amorphous Si3N4 surface with 4.3 NH2 nm⁻² and 4.3 NH nm⁻², reaction [C2H3O2]* + HfCp2Me2 → Me* + [C2H3O2]Hf(C5H5)2Me (HfCp2Me2 = bis(cyclopentadienyl)dimethylhafnium) at a full inhibitor layer of acetic acid (bound by AcOH + NH2* → C2H3O2* + NH3; 4.3 per nm²), 1.16 nm² cell by optB88-vdW//r2SCAN+rVV10 (remark: not checked against measurements; its edge-sharing tetrahedra may be unusually reactive; one patch of a glass that a learned potential made; other bonds change too; the slab has a lower form) → ΔE, separated reactants → adsorbed products -1.50 eV, ΔE_rxn (separated reactants → separated products) -0.75 eV
reaction Pt(CH3)2(cod)* → Pt(CH2)(CH3)(cod)* + H* on Si-terminated PtSi(011) (axes b < a < c), cod: 1,5-cyclooctadiene by RPBE//rev-vdW-DF2 (remark: this method puts whole depositions too far uphill) → reaction energy with each species adsorbed separately -0.63 eV
reaction Al(iPr-amd)(CH3)2* → Al(iPr-amd)(CH3)* + CH3* on Al/Co-terminated CoAl(110), iPr-amd: N,N'-diisopropylacetamidinate by optB88-vdW//rev-vdW-DF2 (remark: this method puts whole depositions too far uphill) → reaction energy with each species adsorbed separately -0.76 eV
the reaction HCHO* → HCO* + H* on Sc/Si-terminated ScSi(010) (axes c < a < b) by r2SCAN+rVV10//rev-vdW-DF2 (remark: not checked against measurements; the program warned about an electronic state) → reaction energy with each species adsorbed separately 0.09 eV
the reaction Ir(cyclo[CCHCHCHCH])(CH2CHCHCH2)* → Ir(CH2CHCHCH2)* + cyclo[CCHCHCHCH]* on Ir(111) by RPBE//rev-vdW-DF2 (remark: this method puts whole depositions too far uphill) → reaction energy with each species adsorbed separately 0.20 eV
Cu(100), with half a layer of Cl in fourfold hollows (c(2×2)), reaction H2 → H* + H* (on the surface's metal atoms), 1.01 nm² cell by RPBE//r2SCAN+rVV10 (remark: not checked against measurements) → annealed-surface reaction energy, separated reactants to adsorbed products 0.64 eV
amorphous SiO2, reaction Si-O + H2S → Si-SH + H-O of one molecule with one Si-O bond, at one 1.63 Å bond picked for a low transition state, with the attacked Si bonded to 4 O, and the leaving O to 2 Si at an angle of 117° to the bond by r2SCAN+rVV10 (remark: this method missed its lab check on reaction energies; a learned potential made the glass) → energy change on reaction, starting from the free gas and the gas-free glass (negative when favoured) 0.58 eV
clean AlN(11-20), reaction Zn (adatom) + Al (top layer) → Zn (top layer) + Al (adatom) (an adatom's exchange into the top layer), 1.07 nm² cell by rev-vdW-DF2//r2SCAN+rVV10 (remark: not checked against measurements) → energy of reaction 2.39 eV, reaction energy to the product at the most stable site found 1.90 eV
otherwise H-passivated Ge(001)-2×1 surface, reaction Ge2H6(g) → GeH3* + GeH3* (dissociative adsorption; GeH3 goes to the Sn atom and GeH3 to the Ge atom) at the two atoms of one dimer (bare Ge and bare Sn), 2.56 nm² cell by r2SCAN+rVV10 (remark: not checked against measurements; other bonds change too; the product isn't quite the equation's) → energy of the product relative to the separated reactants -0.47 eV
amorphous phase of TiSi2O6, reaction Ti-O + H2O → Ti-OH + H-O of one molecule with one Ti-O bond, at one 1.8 Å bond picked as typical, with the attacked Ti bonded to 5 O, and the leaving O to 1 Si and 1 Ti at an angle of 123° to the bond by r2SCAN+rVV10 (remark: this method missed its lab check on reaction energies; a learned potential made the glass; other bonds change too; the search is unsure in glasses with a metal; the attacked bond doesn't fully break) → energy change on reaction, starting from the free gas and the gas-free glass (negative when favoured) -0.15 eV
the reaction CCHCHO* + O* → CCHCO* + OH* on Ru(0001) by rev-vdW-DF2 (remark: not checked against measurements) → reaction energy with each species adsorbed separately 0.54 eV
(2×1)-reconstructed Si(100) carrying one Cl on every dimer atom, etch step Cl(g) → Cl (on the site's own Si), with the surface's Ge-Si (the named bond) parted (the first reaction of Cl• near the Si-Ge back bond of (*Ge)(*Si)SiCl2; once the site has reacted with 1 Cl2; Ge in place of one of the site's Si neighbours), 1.18 nm² cell by HSE06-D3(BJ)//r2SCAN+rVV10 (remark: not checked against measurements; includes the strain of a crowded layer; the path was followed in a higher electronic state; without the halogen atom's spin-orbit coupling) → E(product) − E(separated reactants) -2.58 eV
amorphous phase of Al2SiO5, reaction Si-O + HF → Si-F + H-O of one molecule with one Si-O bond, at one 1.63 Å bond picked as typical, with the attacked Si bonded to 4 O, and the leaving O to 2 Si at an angle of 170° to the bond by rev-vdW-DF2 on r2SCAN+rVV10 geometries (remark: the same calculation in r2SCAN+rVV10 missed its lab check on reaction energies; a learned potential made the glass; other bonds change too; the search is unsure in glasses with a metal) → energy change on reaction, starting from the free gas and the gas-free glass (negative when favoured) 0.02 eV
the reaction Ti(CH3)2Cp2* → Ti(cyclo[CCHCHCHCH])(CH3)2(Cp)* + H* on Si-terminated C54-TiSi2(111) by r2SCAN+rVV10//rev-vdW-DF2 (remark: this method puts whole depositions too far uphill) → reaction energy with each species adsorbed separately -0.30 eV
bare tungsten(110), reaction [C4H10O3P]H* + HfCp(NMe2)3 → [C4H10O3P]Hf(C5H5)(NMe2)2* + HNMe2 (HfCp(NMe2)3 = (cyclopentadienyl)tris(dimethylamido)hafnium) at a full inhibitor layer of butylphosphonic acid (bound by BuPO3H2 → PC4H10O3* + ½ H2; 5.4 per nm²), less one molecule per cell,, 1.48 nm² cell by r2SCAN+rVV10 (remark: not checked against measurements; a product has no bond to the surface, and might desorb; the reference layer relaxed to a lower form; the separated products may be too high) → ΔE_rxn (separated reactants → separated products) 0.41 eV
*MoCl4 → *MoCl3 + *Cl on t-MoSi2(112) (tetragonal phase, Si-terminated) by rev-vdW-DF2 (remark: this method puts whole depositions too far uphill) → reaction energy with each species adsorbed separately -2.12 eV